Simulation summary

| Crystal | Space group | System | Functional | Calculated bandgap energy [eV] |
|---|---|---|---|---|
| FrTlCl3 (francium thallium chloride) | No. 225 | (110) facet, 15.6 Å film | HSE06 | 2.26 |